DFT results

When HfTi₂O₆ [C2] is calculated with PBEsol, the ΔHf is -3.12 eV/atom.
When Ba₃HfSn₂O₉ [P4/mmm] is calculated with PBE, the ΔHf is -2.58 eV/atom.
We ran rev-vdW-DF2 on Cr₂OSI₂ [Pmm2] and found that its ΔHf is -0.89 eV/atom.
When Sr3ZrSn2O9 [P-3m1] is calculated with PBEsol (remark: doubtful: it includes the strain energy of another functional's geometry), the ΔHf is -2.78 eV/atom.